{"compound": "CaCuP", "space_group": "P63/mmc", "system": "Ge substituting for P, 1 in 8", "method": "LDA", "remark": "doubtful: it includes the strain energy of another functional's geometry", "substitution energy [eV]": 1.36}
{"compound": "Ge2InSbTe5", "space_group": "P3m1", "system": "point defect Bi_{Te} (site 3 of 5), 1 in 20", "method": "r²SCAN", "remark": "doubtful: it includes the strain energy of another functional's geometry", "substitution energy [eV]": 0.66}
{"compound": "GaAlIn2Sb3As", "space_group": "P1", "system": "point defect Hg_{In} (next to 1 As and 3 Sb), 1 in 8", "method": "MACE-MPA-0 (machine-learned potential)", "substitution energy [eV]": 0.53}
{"compound": "Mo3WS3Te5", "space_group": "P1", "system": "point defect Cl_{S} (site 3 of 3), 1 in 6", "method": "PBE", "remark": "doubtful: it includes the strain energy of another functional's geometry", "substitution energy [eV]": 1.11}